DFT results

NiCo2PdTe6 in R3 by r²SCAN → Pd quadrupolar coupling magnitude 15.7 MHz, highest NQR transition frequency for Pd 4.70 MHz
monoclinic C14H19ClO in P21/m by r²SCAN+rVV10 → Cl quadrupolar coupling magnitude 65.8 MHz, highest NQR transition frequency for Cl 32.9 MHz
rhombohedral Mg4InGa2 in R-3m by r²SCAN → Ga quadrupolar coupling magnitude 4.53 MHz, highest NQR transition frequency for Ga 2.26 MHz
tetragonal Sr2MgAg3Bi4 in P-4m2 by r²SCAN+rVV10 → Mg quadrupolar coupling magnitude 1.86 MHz, highest NQR transition frequency for Mg 0.559 MHz
tetragonal NbMoAl6 in P4/mmm by r²SCAN → Mo quadrupolar coupling magnitude 4.32 MHz, highest NQR transition frequency for Mo 1.18 MHz
cubic Ta3Al2N in P4132 by r²SCAN → Al quadrupolar coupling magnitude 3.55 MHz, highest NQR transition frequency for Al 1.06 MHz, zz component of the N electric-field-gradient tensor in its principal axis system -0.69 ×10²¹ V/m², electric field gradient asymmetry η at the nitrogen nucleus 0.00, N quadrupolar coupling magnitude 0.339 MHz, highest NQR transition frequency for N 0.254 MHz
rhombohedral Cs4SrCl6 in R-3c by r²SCAN+rVV10 → Cl quadrupolar coupling magnitude 2.31 MHz, highest NQR transition frequency for Cl 1.30 MHz
tetragonal NbNi6Ga in P4/mmm by r²SCAN → Ga quadrupolar coupling magnitude 0.780 MHz, highest NQR transition frequency for Ga 0.390 MHz
tetragonal Co5Al2GeB2 in P4/mbm by r²SCAN → Ge quadrupolar coupling magnitude 26.7 MHz, highest NQR transition frequency for Ge 4.46 MHz, zz component of the B electric-field-gradient tensor in its principal axis system -0.57 ×10²¹ V/m², electric field gradient asymmetry η at the boron nucleus 0.53, B quadrupolar coupling magnitude 0.559 MHz, highest NQR transition frequency for B 0.292 MHz
hexagonal Cs3SbF8 in P63mc by r²SCAN → Sb quadrupolar coupling magnitude 24.1 MHz, highest NQR transition frequency for Sb 7.24 MHz
trigonal BiGaSe in P3m1 by r²SCAN+rVV10 → Ga quadrupolar coupling magnitude 27.4 MHz, highest NQR transition frequency for Ga 13.7 MHz, zz component of the Se electric-field-gradient tensor in its principal axis system -3.26 ×10²¹ V/m², electric field gradient asymmetry η at the selenium nucleus 0.00
rhombohedral CaLa2SnO6 in R-3 by r²SCAN → O quadrupolar coupling magnitude 2.33 MHz, highest NQR transition frequency for O 0.628 MHz
Hf3IrAl3Ge2 in P-62m by r²SCAN → Al quadrupolar coupling magnitude 8.53 MHz, highest NQR transition frequency for Al 2.50 MHz, zz component of the Ge electric-field-gradient tensor in its principal axis system -5.54 ×10²¹ V/m², electric field gradient asymmetry η at the germanium nucleus 0.00, Ge quadrupolar coupling magnitude 26.3 MHz, highest NQR transition frequency for Ge 4.38 MHz
monoclinic Na2LiUBr6 in P21/c by r²SCAN+U → Li quadrupolar coupling magnitude 0.052 MHz, highest NQR transition frequency for Li 0.027 MHz
trigonal ordered Ba0.5Ca0.5AgP in P-3m1 by r²SCAN → Ca quadrupolar coupling magnitude 0.249 MHz, highest NQR transition frequency for Ca 0.053 MHz, zz component of the Ag electric-field-gradient tensor in its principal axis system 20.8 ×10²¹ V/m², electric field gradient asymmetry η at the silver nucleus 0.00, zz component of the P electric-field-gradient tensor in its principal axis system -3.79 ×10²¹ V/m², electric field gradient asymmetry η at the phosphorus nucleus 0.00
orthorhombic Mg2MnRhAs2 in Ibam by r²SCAN → As quadrupolar coupling magnitude 70.9 MHz, highest NQR transition frequency for As 35.5 MHz